We ran PET-OMat-S (machine-learned potential) on Mn₅Al (P4/mmm, #123) (remark: without LO-TO splitting) and found that its highest zone-center phonon frequency is 349 cm⁻¹.
We ran optB88-vdW on TiNbRu2 (Fm-3m) and found that its mean Fermi velocity is 3.231 10⁵ m/s.
When K₂ZrTaO₆ (Fm-3m, #225) is calculated with hybrid DFT (HSE06) (remark: without LO-TO splitting), the highest zone-center phonon frequency is 873 cm⁻¹.
When RbKP₂F₈ (C2, #5) (on the lattice of RbKAs2F8) is calculated with DFT-PBEsol, the calculated smallest direct gap is 4.819 eV.
We ran r2SCAN+SOC on Ba₂SrCaCu (P4/mmm, #123) (on the lattice of Ba2SrCaAg) and found that its density of states within about 0.2 eV of the Fermi level is 0.987 states/eV per atom.
When anti-NiAs-type NbN (+1.5% uniaxial strain along [1-100], other dimensions held) is calculated with CHGNet 0.3.0 (machine-learned potential), the lowest optical phonon at the zone centre (negative if imaginary) is 83.53 cm⁻¹.
We ran HISS on CuInBi (P6₃mc, #186) and found that its volume is 24 Å³ per atom.
When La₂Au₄ZnGaIn₂ (C222, #21) is calculated with hybrid DFT (HSE06), the volume is 23 Å³ per atom.
We ran DFT-PBEsol on LaGeNO₂ (Imma, #74) and found that its mean electron effective mass is 0.76 electron masses.
We ran DFT (r2SCAN) on BaCaZnBi₂ (Cmc2₁, #36) (+1.5% biaxial strain in the (001) plane, other dimensions held) and found that its energy relative to the unstrained cell is 4.438 meV/atom and its mean in-plane stress, positive in tension is 1.377 GPa.
When CuSbTe (C2/c, #15) is calculated with DFT-PBEsol (remark: without LO-TO splitting), the highest zone-center phonon frequency is 211 cm⁻¹.
We ran hybrid DFT (HSE06) on MnZnSi (P4/nmm, #129) (remark: not the ground state; doubtful: the cell isn't fully relaxed) and found that its net magnetic moment is 1.2 μB per atom.
We ran DFT (r2SCAN) on CoPdSi2 (Pmc21) (on the lattice of IrPdSi2) and found that its mean distance to the nearest neighbour is 2.345 Å and its mean distance from the Co site to its 10 nearest neighbours is 2.588 Å.
We ran SCAN on CuGaSTe (I2₁2₁2₁, #24) (remark: doubtful: it includes the strain energy of another functional's geometry) and found that its formation energy is -0.4 eV per atom.
When Pb4SnS4Se (R-3m) (-2% biaxial strain in the (0001) plane) is calculated with HISS, the calculated smallest direct gap is 0.546 eV, the energy relative to the unstrained cell is 6.243 meV/atom and the mean in-plane stress, positive in tension is -1.935 GPa.
When ZrCuSiP (P4/nmm, #129) is calculated with DFT (r2SCAN), the density of states within about 0.2 eV of the Fermi level is 0.157 states/eV per atom.